Calculated properties

HSE06 run on Cs2CuAuCl6 [I4/mmm, tetragonal] finished: E_form = -1.2 eV per atom
PBEsol run on B2NSb, freestanding sheet finished: minimum optical phonon frequency ω_min at the Γ point (imaginary modes negative) = 115.1 cm⁻¹
PBEsol run on CoPt2Ni5 [I4/mmm, tetragonal], +1.5% uniaxial deformation along [001], cell otherwise fixed finished: average DOS within approximately ±0.2 eV of the Fermi level = 1.401 states/eV per atom, degree of spin polarisation around EF = -68.96 %, largest on-site spin moment = 1.869 μB, strain energy Es = 2.218 meV atom⁻¹, longitudinal stress in uniaxial tension (+) or compression (−) = 4.095 GPa
PET-OMAD-S (machine-learned potential) run on AgAlZrSe4 [I-4, tetragonal] finished: volume per atom = 27 Å^3/atom
MACE-MPA-0 (machine-learned potential) run on Mg3Y2Co2 [C2/m, monoclinic] finished: K0 = 54 GPa
PBEsol run on Pt2PdFe3 [P3m1, trigonal] finished: net magnetic moment μ = 1.6 Bohr magnetons per atom
PBEsol run on MnAg9Au2 [P4/mmm, tetragonal] finished: volume per atom = 17 Å^3/atom
r²SCAN run on RuSe4 [C2/m, monoclinic] finished: average DOS within approximately ±0.2 eV of the Fermi level = 0.272 states/eV per atom